Calculated properties

Within r2SCAN, an yttrium orthoscandate(10-11) slab in R-3 (thickness t = 13.6 Å) is found to have a surface energy of 1.83 J/m2.

a lithium metazirconate(010) slab in Cmmm (thickness t = 14.2 Å) was studied in rigid-ion Morse (force field), where its surface energy equals 0.73 J/m2.

Within r2SCAN, a lithium monophosphide(010) slab in P2<sub>1</sub>/c (thickness t = 12.3 Å) is found to have a surface energy of 0.79 J/m2.

Within vdW-DF2, the (101) surface of ZnAl2Se4 in I-42m (9.7 Å film) (remark: doubtful: it includes the strain energy of another functional's geometry) is found to have a surface energy of 0.57 J/m2.

an Ag1 Cu5(010) slab in Amm2 (thickness t = 3.9 Å) was studied in MACE-MPA-0 (machine-learned potential), where its surface energy equals 1.26 J/m2.

The (010) surface of TiMoAl2 in Imm2 (10.5 Å film) was studied in PET-OMat-S (machine-learned potential), where its surface energy equals 1.84 J/m2.

an ordered Hf<sub>0.8</sub>Ti<sub>0.2</sub>N(100) slab in I4/m (thickness t = 10.6 Å) was studied in r2SCAN, where its surface energy equals 2.12 J/m2.

a Se8 Si1 Ta4(001) slab in F-43m (thickness t = 5.2 Å) was studied in r2SCAN+SOC, where its surface energy equals 0.30 J/m2.

The (100) surface of ScZrTaO6 in P42nm (4.8 Å film) was studied in HSE06, where its surface energy equals 1.12 J/m2.

The (001) surface of Pt3Si in Pnma (8.3 Å film) was studied in HSE06 (remark: doubtful: it includes the strain energy of another functional's geometry), where its surface energy equals 1.83 J/m2.

The (11-20) surface of In3AlAs4 in P3m1 (6.3 Å film) was studied in r2SCAN, where its surface energy equals 0.58 J/m2.

an Al1 As5 B2 Ga2(11-20) slab in R3m (thickness t = 5.6 Å) was studied in LDA (remark: doubtful: it includes the strain energy of another functional's geometry), where its surface energy equals 0.76 J/m2.

a Mo3 Ta1 Ti2(11-20) slab in P3m1 (thickness t = 6.8 Å) was studied in PBEsol, where its surface energy equals 2.62 J/m2.

Within HSE06, a Be1 Te2 Zn1(11-20) slab in P3m1 (thickness t = 6.2 Å) is found to have a surface energy of 0.28 J/m2.

Within r2SCAN, a Cu1 Mg1 Ni1 Y1(110) slab in F-43m (thickness t = 11.4 Å) is found to have a surface energy of 1.15 J/m2.

a Hf1 La1 N3 Nb1(100) slab in P2<sub>1</sub>/m (thickness t = 11.1 Å) was studied in PBEsol, where its surface energy equals 2.25 J/m2.

Within PBEsol, an Au1 Bi6 Pd3 Sb2(0001) slab in R-3 (thickness t = 11.9 Å) is found to have a surface energy of 0.82 J/m2.

a K1 Rh1 Te2(11-20) slab in R3m (thickness t = 8.2 Å) was studied in PBEsol, where its surface energy equals 0.57 J/m2.

a C1 Hf1 N2 Nb3(100) slab in Imm2 (thickness t = 11.0 Å) was studied in MACE-MPA-0 (machine-learned potential), where its surface energy equals 1.60 J/m2.

Within PET-OMAD-S (machine-learned potential), an Ir1 Si1 Ta1(110) slab in Pnma (thickness t = 9.7 Å) is found to have a surface energy of 2.77 J/m2.

an Al4 Ir2 Ni1 Ru1(110) slab in P4mm (thickness t = 8.4 Å) was studied in MACE-MPA-0 (machine-learned potential), where its surface energy equals 1.97 J/m2.

Within PET-OMat-S (machine-learned potential), a Ge1 Ni1 Pt5 Si2(010) slab in Amm2 (thickness t = 17.3 Å) is found to have a surface energy of 1.40 J/m2.

Within r2SCAN+D3(BJ), an Ag2 O6 Te1 Zn2(010) slab in C2/m (thickness t = 4.6 Å) is found to have a surface energy of 0.89 J/m2.

a Ga3 Ni1 Rh2 Zr3(10-10) slab in P-62m (thickness t = 12.3 Å) was studied in PET-OMat-S (machine-learned potential), where its surface energy equals 1.73 J/m2.

Within PBEsol+D3(BJ), an Al1 Ga2 P2 Sb1(010) slab in Cm (thickness t = 8.0 Å) (remark: doubtful: it includes the strain energy of another functional's geometry) is found to have a surface energy of 1.00 J/m2.

Within r2SCAN, the (100) surface of ThCo2P2 in P4/nmm (4.0 Å film) (remark: doubtful: it includes the strain energy of another functional's geometry) is found to have a surface energy of 1.51 J/m2.

Within MEAM (force field), an Al2 Co2 Ni3(001) slab in C2/m (thickness t = 11.2 Å) is found to have a surface energy of 1.87 J/m2.

a P1 Sb1 Sn1 Zn1(010) slab in Cc (thickness t = 4.2 Å) was studied in r2SCAN, where its surface energy equals 0.52 J/m2.

a Hg1 P2(100) slab in Pna2<sub>1</sub> (thickness t = 14.7 Å) was studied in HSE06, where its surface energy equals 0.34 J/m2.

Within r2SCAN+SOC, the (11-20) surface of Al5As3Sb2 in R3m (4.1 Å film) (remark: doubtful: it includes the strain energy of another functional's geometry) is found to have a surface energy of 0.57 J/m2.

a F8 Sr1 Y2(001) slab in C2 (thickness t = 10.3 Å) was studied in r2SCAN+SOC (remark: doubtful: it includes the strain energy of another functional's geometry), where its surface energy equals 0.62 J/m2.

an Al1 Cu5(10-10) slab in P-62m (thickness t = 3.8 Å) was studied in HSE06 (remark: doubtful: it includes the strain energy of another functional's geometry), where its surface energy equals 1.52 J/m2.